First-principles data

Within DFT (r2SCAN), BaY3Ru (space group Pmma, No. 51) is found to have a net magnetization of 0.040 T and a spin polarization P at the Fermi energy of 30 %.
TiMnCo (space group Imma, No. 74) was studied in DFT (r2SCAN), where its net magnetization equals 0.87 T and its spin polarization P at the Fermi energy equals -7 %.